Computed values

When gaseous W(CO)4(PH3) (name: tetracarbonyl(phosphine)tungsten) is calculated with ωB97M-V//ωB97X-D3(BJ), the W 5d share of the orbital emptied by vertical ionization is 66 %, the O 2p share of the orbital emptied by vertical ionization is 18 %, the C 2p share of the orbital emptied by vertical ionization is 10 % and the root-mean-square radius of the orbital emptied by vertical ionization is 1.9 Å.
When the reaction Si2H6* → 2 SiH3* on Si-terminated tetragonal MoSi2(112) precovered with 7.3 O per nm² (1.24 nm² surface supercell) is calculated with rev-vdW-DF2 (remark: this method missed its lab check on clean surfaces' barriers; the layer has a lower arrangement that the search missed; the surface itself rearranges; counts from the reactant's rearranged layer; may include a further rebuilding of the surface; any barrier to entering the layer is left out; DFT didn't follow the whole path), the energy of the transition state relative to the gas-phase reactant is -0.04 eV.
We ran GGA-PBEsol on a single molybdenum adatom on Cu(111) whose surface layer is a quarter Pb (remark: not checked against measurements; the adatom is metastable, as it's lower once it enters or rearranges the surface; functionals disagree on its spin; the added element's arrangement is assumed) and found that its hopping diffusion barrier in the easiest direction is 0.707 eV.
When Pca21-Hf0.5Zr0.5O2 (bulk) (ordered alloy, at -1% biaxial strain in its (001) plane) is calculated with r²SCAN+rVV10 (remark: not checked against measurements), the computed band gap is 4.61 eV.
When gaseous AlH(OtBu)⁻ (singlet, anion of: (tert-butoxo)hydridoaluminium) is calculated with ωB97X-D3(BJ), the zero-point energy is 3.557 eV.
We ran r²SCAN on the Si vacancy on Si/Zr-terminated CrB-type ZrSi(111) (ideal cut, lowest-energy termination) (remark: not checked against measurements; uses lower magnetic states in which it wasn't relaxed) and found that its Vineyard attempt frequency (across [1-10]) is 120 THz and its magnitude of the saddle's imaginary frequency (across [1-10]) is 3.1 THz.
When the gas-phase dissociative electron attachment e⁻ + TaF4(NHtBu) → TaF4 + NHtBu⁻ is calculated with PBE0-D3(BJ)//ωB97X-D3(BJ) (remark: not checked against measurements), the thermochemical threshold energy at 0 K is 3.33 eV.
We ran r²SCAN + Landauer transport on the C2/m CuAl(010) / 4 atomic planes of hcp Ru(0001) / C2/m CuAl(010) junction (bottom-to-top order, 1:11:1 commensurate interface supercell (surface cells per layer), max. strain 3.5%, layer-to-layer twist of close-packed rows 5°, then 5°) (remark: this method missed its lab check on sharp joins of pure metals; an idealized interface) and found that its specific resistance is 3.59 fΩ m², its mean electron reflection probability is 69.1 % and its Landauer conductance per area is 0.1927 ×10¹⁵ S/m².
We ran r²SCAN on O on N's site in BN in F-43m (charge +1) and found that its on-site force constant of O (in any direction) is 22.7 eV/Å².
When Al on Si's site next to a vacancy of N in beta-Si3N4 in P63/m (in its lowest form at each charge) is calculated with DD-r²SCAN (remark: not checked against measurements), the lowest principal value of the elastic dipole (positive if it expands the crystal) (charge +2, Fermi level at the valence band top) is 7.9 eV, the middle principal value of the elastic dipole (positive if it expands the crystal) (charge +2, Fermi level at the valence band top) is 16.5 eV and the highest principal value of the elastic dipole (positive if it expands the crystal) (charge +2, Fermi level at the valence band top) is 22.0 eV.
We ran r²SCAN on an O atom (bonded to 3 In and 1 Ga; 2.89 Å from the defect) at an O vacancy holding one H (charge -1; as H on metal; the missing O was bonded to 2 In, 1 Ga and 1 Zn; nearest metals Ga at 1.9 Å, Zn at 1.9 Å, In at 2.1 Å, In at 2.3 Å and In at 3.7 Å) in amorphous multicomponent oxide with In, Ga and Zn cations in a mole ratio of 3:1:2 (remark: not checked against measurements; a learned potential made the glass; metals trap two of the electrons, and in HSE06 such forms are almost never as stable as charge +1; without the cell's charged background, about 0.2 eV higher per unit of positive charge; with the core hole its sign may differ) and found that its initial-state O 1s binding-energy shift (relative to its element's mean in the defect-free film) is -0.05 eV and its initial-state O 1s binding-energy shift (relative to the same atom without the defect) is 0.19 eV.
We ran RPBE//r²SCAN+rVV10 on the reaction Hf(MeCp)2Me2 → Hf(MeCp)Me2* + MeCp* (Hf(MeCp)2Me2 = dimethylbis(methylcyclopentadienyl)hafnium) on clean (111) facet of Pt (1.07 nm² surface unit cell) (remark: r2SCAN+rVV10 missed its lab check on barriers; a higher saddle may lie on the way; a lower, reacted state exists; crowded by its periodic images; its electronic state is in doubt; the saddle may be that of another motion) and found that its activation barrier (from the adsorbed state) is 0.47 eV.
We ran harmonic transition-state theory on rev-vdW-DF2 on CNH* dissociation to CN* + H* at the (111) surface of iridium (remark: this method missed its lab check on barriers) and found that its log10 of the forward rate constant in s⁻¹ (200 °C) is 0.0, its log10 of the forward rate constant in s⁻¹ (300 °C) is 2.0, its log10 of the forward rate constant in s⁻¹ (400 °C) is 3.4 and its log10 of the backward rate constant in s⁻¹ (300 °C, per site at unit coverages) is 5.7.
We ran HSE on substitutional Ta on the Ga site (TaGa) in GaN and found that its emission width at 300 K (hole capture at charge +1) is 0.57 eV.
When an O vacancy with added 2 H near the interface of amorphous Al2O3 on amorphous InGaZnO4 (1.6 Å into the amorphous InGaZnO4 from interface 2) is calculated with HSE (remark: one site in one model; the passivant doesn't stay bonded at the defect; not checked against measurements), the binding energy (positive if bound) relative to 2 free H atoms (charge 0 before and after) is 3.80 eV.
We ran r²SCAN with semicore states on the 18 Ga atoms in amorphous multicomponent oxide with In, Ga and Zn cations in a mole ratio of 2:1:1 (defect-free quenched configuration #4) (remark: such values missed their lab check; a learned potential made the glass) and found that its mean size of the quadrupole coupling C_Q of ⁷¹Ga (over all) is 15.2 MHz, its mean size of the quadrupole coupling C_Q of ⁷¹Ga (over the 11 bonded to 4 O) is 16.0 MHz and its mean size of the quadrupole coupling C_Q of ⁷¹Ga (over the 6 bonded to 5 O) is 13.5 MHz.
When an O atom (bonded to 1 In, 1 Ga and 1 Zn at 1.85 to 2.19 Å) in amorphous InGaZnO4 with a low mass density of 4.75 g cm⁻³ (defect-free quenched configuration #4) is calculated with LAK on r²SCAN geometries (remark: such values missed their lab check; a learned potential made the glass), the quadrupole coupling C_Q of ¹⁷O is 5.04 MHz.
We ran r²SCAN+rVV10 on the reaction O-H* + Si3H8 → O-SiH2(SiH3)* + SiH4 on a-Si2N2O (NH2: 1.7 nm⁻², OH: 3.4 nm⁻², NH: 3.4 nm⁻²) (1.18 nm² surface unit cell) (remark: this method missed its lab check on barriers; its edge-sharing tetrahedra may be unusually reactive; one patch of a glass that a learned potential made; the slab has a lower form) and found that its activation barrier (from the adsorbed state) is 1.61 eV and its transition-state energy (relative to the separated reactants) is 1.03 eV.
When an N atom (bonded to 2 C and Zr; one of 4 alike) of gaseous tetrakis(ethylmethylamido)zirconium (Zr(NEtMe)4) (isolated molecule) is calculated with HSE06 ΔSCF on r²SCAN+rVV10 geometries (remark: its lab check passed, but lacked some of these elements), the core-level N 1s binding energy (from the vacuum level, calibrated to one measured line) is 402.67 eV and the core-level N 1s binding-energy shift (relative to N bonded to 3 H in gaseous NH3) is -2.85 eV.
When the nitrogen–iron neutral-atom pair in isolation (lowest state found, referenced to the free atoms) is calculated with scalar-relativistic r²SCAN (remark: not checked against measurements), the interaction energy (0.4 Å apart) is 746.3 eV, the interaction energy (0.45 Å apart) is 537.7 eV, the interaction energy (0.5 Å apart) is 385.7 eV, the interaction energy (0.6 Å apart) is 195.1 eV, the interaction energy (0.7 Å apart) is 100.6 eV and the interaction energy (0.8 Å apart) is 53.15 eV.
When CH3C(CH2)NC(CH3)NCCH3* ⟶ CH3CNC(CH3)NC(CH2)CH2* + H* at the Ni-terminated (100) facet of δ-phase Ni2Si (lattice constants b < a < c) is calculated with harmonic transition-state theory on RPBE//rev-vdW-DF2, the log10 of the forward rate constant in s⁻¹ (200 °C) is 4.2, the log10 of the forward rate constant in s⁻¹ (300 °C) is 5.8, the log10 of the forward rate constant in s⁻¹ (400 °C) is 6.8 and the log10 of the backward rate constant in s⁻¹ (300 °C, per site at unit coverages) is 8.4.
We ran HSE06 on r²SCAN geometries on an O atom (bonded to 4 Zn; 3.09 Å from the defect) at an O vacancy (charge 0; the missing O was bonded to 4 Zn; nearest metals Zn at 1.7 Å, Zn at 1.9 Å, Zn at 2.1 Å, Zn at 2.8 Å and Zn at 2.9 Å) in amorphous In-Zn mixed oxide with a molar In-to-Zn ratio of 1:5 (remark: such values missed their lab check; a learned potential made the glass; it may ionize in a larger cell) and found that its quadrupole coupling C_Q of ¹⁷O is 3.43 MHz.
We ran HSE06-D3//r²SCAN+rVV10 on CF2/hydroxylated m-HfO2(001), bridging OH density 7.6 nm⁻² (coverage 0.95 × 10¹⁴ cm⁻², molecular state) (remark: not checked against measurements; at best metastable, as a reacted form is lower in r2SCAN+rVV10) and found that its adsorption energy (negative if bound) is -1.50 eV.
We ran r²SCAN+rVV10 on cation–anion co-doped tetragonal HfO2 (P42/nmc) with La on 3.12% of cation sites and F on 1.56% of anion sites (fully relaxed, single Hf31LaO63F SQS) (remark: this method missed its lab check) and found that its energy relative to the polar Pca21 phase is 71.9 meV per formula unit.
When a near-interface carbon interstitial in SiO2/4H-SiC(11-20) (6.4 Å into the 4H-SiC from interface 1, bonded to 1 C + 2 Si at charge +2, bonded to 1 C + 3 Si at charge -2) is calculated with HSE (remark: one site in one model; this method missed its lab check), the effective correlation energy U (charge +1) is 0.71 eV, the effective correlation energy U (charge 0) is 0.79 eV and the effective correlation energy U (charge -1) is 0.38 eV.
When rhombohedral Al2O3 in R-3c (α-Al2O3 structure type, uniaxial deformation normal to the (0001) plane, no Poisson relaxation) is calculated with r²SCAN (remark: not checked against measurements; approximate; only a few wavevectors were tested), the true stress at the first instability (an elastic one) is 53.4 GPa and the engineering tensile strain at the first instability is 13.2 %.
When As in an interstitial position (As_i) in cubic diamond (C) (defect charge +2, spin magnetic moment 1 μB) is calculated with r²SCAN + T-matrix (remark: not checked against measurements; leaves out scattering by the defect's spin or reorientation), the resonant phonon-scattering frequency is 6.3 THz.
When regular Si–O bond near the interface between amorphous SiO2 and amorphous HfO2 on top of it (1.3 Å into the amorphous SiO2 from interface 1, total charge 0, reaction: Si-O + H2 → Si-H + H-O) is calculated with HSE (remark: one path at one site in one model; the products have a lower arrangement; not checked against measurements), the energy of the final state relative to the neutral site alone and H2 in the gas is 3.05 eV.
When gaseous cyclo[C(CH2)CHCHCHCH] (10 Pa mixed with 100 Pa of N2) is calculated with unimolecular rate theory on PBE0-D3(BJ) (remark: the same calculation in ωB97M-V missed its lab check on main-group rates; faster routes may be missing), the log10 of an upper bound on the total one-step unimolecular decomposition rate in s⁻¹ (100 °C) is -46.5, the log10 of an upper bound on the total one-step unimolecular decomposition rate in s⁻¹ (200 °C) is -33.0, the log10 of an upper bound on the total one-step unimolecular decomposition rate in s⁻¹ (300 °C) is -24.2 and the log10 of an upper bound on the total one-step unimolecular decomposition rate in s⁻¹ (400 °C) is -18.0.
When a Si dangling bond (backed by two Si and one O) near the interface of HfO2/SiO2 on Si(001) (0.5 Å into the Si from interface 4, the lower (001) face of Si against SiO2) is calculated with HSE (remark: one site in one model; this method failed its lab check), the transition level above valence band of Si (0/-1) is 1.09 eV, the transition level below conduction band of Si (0/-1) is 0.03 eV, the transition level above valence band of amorphous HfO2 (0/-1) is 4.31 eV, the transition level below conduction band of amorphous HfO2 (0/-1) is 1.25 eV, the transition level above valence band of amorphous SiO2 (0/-1) is 4.87 eV and the transition level below conduction band of amorphous SiO2 (0/-1) is 2.61 eV.
When the fluorine-on-oxygen substitutional defect in amorphous indium-gallium-zinc oxide (In:Ga:Zn molar ratio of 4:2:3) (where the host O had one 1.94 Å bond to Zn and three bonds to In of 2.12, 2.24 and 2.28 Å) is calculated with HSE (remark: a learned potential made the glass; not checked against measurements; one site in one model), the transition level below conduction band (+1/-1) is -0.46 eV.
We ran RPBE//rev-vdW-DF2 on Ta(C2H4)Cl4(a) → TaCl4(a) + C2H4(a) at the Al-terminated Al3Ta(110) surface and found that its activation barrier from the adsorbed reactant is 0.57 eV.